DFT results

[r²SCAN] Pd at the (101̄2)[12̄10] symmetric tilt grain boundary of hcp Ru, one solute atom per 0.69 nm² (remark: not checked against measurements): surface segregation energy from a substitutional site in bulk Ru, solute at its most stable site on either fracture surface (negative if bound) = -1.27 eV
[r²SCAN] copper at the coincidence-lattice interface between Ru(0001) and the N-terminated (0001̄) face of wurtzite-structure AlN, one solute atom per 0.76 nm², matched at 4:3 surface cells, rotated by 30°, AlN strained by 0.5% and 0.5% (remark: not checked against measurements; an idealized interface, with no sites tried inside the AlN): free-surface segregation energy of a solute from a substitutional site in bulk Ru to the Ru fracture surface (negative if bound) = -0.94 eV